* BeGeAs₂ in No. 160: PET-MAD-S 1.6 (machine-learned potential) bulk modulus 68 GPa
* ReMo₂WS₈ in No. 25, Bi substitutional on Mo (Bi(Mo)) (site 2 of 2), 1 in every 4 substituted: PBE (remark: doubtful: it includes the strain energy of another functional's geometry) substitution energy 6.0 eV
* Cd₂Y in No. 191, (112̄0)-oriented surface, 12.4 Å thick layer: PBE density of states within about 0.2 eV of the Fermi level 0.987 states/eV per atom
* CoNiIn2 in P4/mmm: PBE (remark: doubtful: it includes the strain energy of another functional's geometry) formation energy 0.1 eV per atom
* wolframite-type indium tantalate, (001)-oriented surface, 5.2 Å thick layer: PBE calculated band gap 2.6 eV
* CrMo3C2N2 in P-6m2: PBE (remark: doubtful: it includes the strain energy of another functional's geometry) formation energy -0.2 eV per atom
* Cs3TaO8 in I-42m, Cl substituting for O (site 1 of 2), 1 in 16: SCAN net spin moment of the cell 1 μB, largest spin moment on one atom 0.454 μB
* ordered Zr₀.₅Ti₀.₅Si in No. 31, (010)-oriented surface, 20.3 Å thick layer: PBE mean distance to the nearest neighbour 2.530 Å, distance between the film's outermost nuclei 18.76 Å, shortest distance between two atoms 2.416 Å